DFT results

Within r2SCAN, Mn₂Pd₃ (I4/mmm) is found to have a modulus of rigidity of 63 GPa and an E-modulus of 166 GPa. Within r2SCAN, FeTa2S6 (P-31m) is found to have a modulus of rigidity of 49 GPa and an E-modulus of 120 GPa. Sc₂ZrN₃ (Immm) was studied in r2SCAN, where its modulus of rigidity equals 176 GPa and its E-modulus equals 421 GPa. Within r2SCAN, C15 CaNi2 (Fd-3m) is found to have a modulus of rigidity of 45 GPa and an E-modulus of 117 GPa.